{"compound": "alpha-Al2O3", "space_group": "R-3c", "experiment": "bulk modulus = 252 GPa (sapphire, 298 K)", "method": "r²SCAN", "bulk modulus [GPa]": 256}